Computed values

Compound; Symmetry; Functional; Result
Ba2MgAu; P3m1; PBEsol; heat of formation -0.32 eV/atom
Ag1 Ba1 In1 Zn1; R3m; optB88-vdW; "mean density of states in a window of roughly ±0.2 eV centred on EF 0.766 states/eV per atom; mean carrier speed at the Fermi energy 3.928 10⁵ m/s"